With HISS, we obtain for two H on one O site, (2H)_O, in amorphous InGaZnO4 with a low density of 5.24 g/cm³ (electron chemical potential at the CBM, 8 sampled sites that can bind excess electrons) (remark: a learned potential made the glass; not checked against measurements) a proportion of sites with a stable charge of +2 of 50 %, a proportion of sites with a stable charge of 0 of 38 % and a proportion of sites with a stable charge of +1 of 12 %.